First-principles data

r²SCAN+rVV10, averaged at 300 K run on AgIn2Te3I in P1 finished: mean hole effective mass mh* = 0.59 m0
r²SCAN, averaged at 300 K run on Cs2SrTa2O7 in R-3m finished: mean hole effective mass mh* = 7.00 m0